Calculated properties

Q: What does r²SCAN give for LaYIr (C2/m)?
A: The zz component of the La electric-field-gradient tensor in its principal axis system is 12.6 ×10²¹ V/m², the quadrupole asymmetry parameter for lanthanum is 0.02, the absolute value of the nuclear quadrupole coupling constant of lanthanum is 62.9 MHz, the highest nuclear quadrupole resonance frequency of lanthanum is 13.5 MHz, the zz component of the Y electric-field-gradient tensor in its principal axis system is -1.16 ×10²¹ V/m² and the quadrupole asymmetry parameter for yttrium is 0.63.